First-principles data

tetragonal Al2CoCuRu2Ti2 in #82 by BLYP → N(E) within ~0.4 eV of E_F 0.480 states/eV per atom
orthorhombic Al3AsSb2 in #63, -2.4% strain applied along the [001] axis by mBEEF → N(E) within ~0.4 eV of E_F 0.277 states/eV per atom
orthorhombic Co2FeMn3Ni6 in #25 by GGA-PBEsol → N(E) within ~0.4 eV of E_F 1.233 states/eV per atom, near-E_F spin polarization 16.05 %, maximum site-projected spin moment 2.737 μ_B
VWO4 in Pmc21 by r2SCAN+rVV10 → N(E) within ~0.4 eV of E_F 0.258 states/eV per atom, near-E_F spin polarization 39.02 %, maximum site-projected spin moment 1.505 μ_B
monoclinic Co4PdPt in #8, NSP calculation by r²SCAN → N(E) within ~0.4 eV of E_F 2.115 states/eV per atom
tetragonal Al2IrMn2PtRh2 in #115, P-4m2 chemical order, 67% hetero-pairs by r2SCAN+rVV10 → N(E) within ~0.4 eV of E_F 0.230 states/eV per atom, near-E_F spin polarization 56.59 %, maximum site-projected spin moment 3.895 μ_B, relative energy vs. the P-4m2 ordering with 100% heteroatomic pairs 9.238 meV atom⁻¹
rhombohedral CoF2Hg in #166, moments at tetrahedral angles by LDA → N(E) within ~0.4 eV of E_F 0.775 states/eV per atom, maximum site-projected spin moment 2.374 μ_B, E − E(parallel-spin start) 112.4 meV per Co atom
tetragonal Ag2CaSe4 in #88 by LAK → N(E) within ~0.4 eV of E_F 0.237 states/eV per atom
monoclinic Cd5S2Se3SnTe in #8 by optB88-vdW → N(E) within ~0.4 eV of E_F 0.095 states/eV per atom
cubic AgGeRh2 in #221 by SCAN+rVV10 → N(E) within ~0.4 eV of E_F 0.515 states/eV per atom
NbMo3SSe7 in P3m1, +1.6% biaxial strain in the (0001) plane by r2SCAN+rVV10 → N(E) within ~0.4 eV of E_F 0.218 states/eV per atom, strain energy E_s 7.225 meV atom⁻¹, half-trace of the in-plane stress tensor (compression negative) 3.421 GPa
tetragonal MoO5Ta in #129 by r²SCAN → N(E) within ~0.4 eV of E_F 0.373 states/eV per atom
Zr5NbC5 in C2/m, +1.5% uniaxial strain along [001], other dimensions held by GGA-PBEsol → N(E) within ~0.4 eV of E_F 0.336 states/eV per atom, strain energy E_s 3.758 meV atom⁻¹, σ (uniaxial, tension positive) 5.854 GPa
TiRuPtZn in F-43m by GGA-PBEsol → N(E) within ~0.4 eV of E_F 0.210 states/eV per atom, maximum zone-centre phonon frequency ω_max of the modelled cell 315.7 cm-1
tetragonal AsMnNi2 in #123, -2.4% (001) biaxial strain by GGA-PBEsol → N(E) within ~0.4 eV of E_F 0.584 states/eV per atom, maximum site-projected spin moment 2.709 μ_B, strain energy E_s 11.58 meV atom⁻¹, half-trace of the in-plane stress tensor (compression negative) -6.920 GPa
orthorhombic PS2Sc4Si in #69 by GGA-PBEsol → N(E) within ~0.4 eV of E_F 0.287 states/eV per atom, configurational energy (I-4m2 ordering taken as zero) 10.13 meV atom⁻¹
InSnBi in Pnma, +0.5% biaxial strain in the (010) plane by revTPSS → N(E) within ~0.4 eV of E_F 0.539 states/eV per atom
orthorhombic NbS4Se4W3 in #44, +3% strain applied along the [001] axis by OFR2 → N(E) within ~0.4 eV of E_F 0.310 states/eV per atom
monoclinic AgAuGe4P4 in #13 by optPBE-vdW → N(E) within ~0.4 eV of E_F 0.304 states/eV per atom
trigonal Mo3S2Se4Te2Ti in #156 by rev-vdW-DF2 → N(E) within ~0.4 eV of E_F 0.326 states/eV per atom, near-E_F spin polarization 3.03 %, maximum site-projected spin moment 0.181 μ_B
trigonal Co8Nb3Zn in #156 by SCAN+rVV10 → N(E) within ~0.4 eV of E_F 1.096 states/eV per atom, near-E_F spin polarization -20.76 %, maximum site-projected spin moment 1.460 μ_B
trigonal B2Ga4P5Sb in #156 by AM05 → N(E) within ~0.4 eV of E_F 0.120 states/eV per atom
monoclinic Co6Fe3Ni2Pd4 in #8, Cm chemical order, 33% hetero-pairs by r²SCAN → N(E) within ~0.4 eV of E_F 0.995 states/eV per atom, near-E_F spin polarization -72.38 %, maximum site-projected spin moment 2.916 μ_B
VWMoPd in P4/nmm by r2SCAN+SOC → N(E) within ~0.4 eV of E_F 0.683 states/eV per atom